DFT results

With DD-r²SCAN + one-dimensional multiphonon theory with HSE06 coupling, we obtain for Ta on Si's site in 4H-SiC (P63mc) (on the quasi-cubic site of Si, net spin 0 μB at charge +1 and 1 μB at charge 0) (remark: from an extrapolated curve; other routes probably dominate; depends on where the coupling is taken; such values missed their lab check badly, and real capture can be far faster) a direct multiphonon capture cross-section at 300 K (electron capture at charge +1) of 3.3e-18 cm².